Calculated properties

At the GGA-PBEsol level, rhombohedral La₂Fe₁₇ (R3̄m, #166) shows an a-axis lattice constant of 8.356 Å, a c lattice constant of 12.17 Å, a ρ of 8.305 g/cc, an average distance from each atom to its closest neighbor of 2.443 Å, a minimum first-shell distance around Fe of 2.305 Å and a distance from Fe to its farthest first-shell neighbor of 2.651 Å.

At the HSE level, monoclinic TiMn₂Te₆ (C2/m, #12) (+4.5% shear strain between [010] and [001]) shows a largest on-site spin moment of 3.820 Bohr magnetons.

At the r2SCAN+D3(BJ) level, trigonal HfTiSn₂S₈ (P3m1, #156) shows a volume of 21.8 A^3/atom.

At the HSE06+D3 level, trigonal W₂SSe₂Te (P3m1, #156) (+0.8% biaxial strain in the (0001) plane) shows a calculated band gap E_g of 0.95 eV.

At the GGA-PBEsol level, monoclinic KNaZn₃O₄ (Cm, #8) (+1.5% biaxial strain in the (001) plane) shows a volume of 13.6 A^3/atom.

At the r²SCAN level, cubic bismuth monotelluride (Fm3̄m, #225) (+1.5% biaxial strain in the (001) plane, other dimensions held) shows an electronic density of states near the Fermi level (within about 0.2 eV) of 0.808 states/eV per atom, an average Fermi velocity of 11.54 10⁵ m/s, an energy relative to the unstrained structure of 5.964 meV atom⁻¹ and an average of the two in-plane principal stresses (tension taken as positive) of 1.810 GPa.

At the r2SCAN+D3(BJ) level, rhombohedral Li₂CaPbCl₆ (R3, #146) shows a calculated band gap E_g of 4.62 eV.

According to r²SCAN, orthorhombic TaCu₆Al₅ (Cmmm, #65) (+0.8% biaxial strain in the (001) plane) has an electronic density of states near the Fermi level (within about 0.4 eV) of 0.369 states/eV per atom, an energy relative to the unstrained structure of 0.488 meV atom⁻¹ and an average of the two in-plane principal stresses (tension taken as positive) of 0.644 GPa.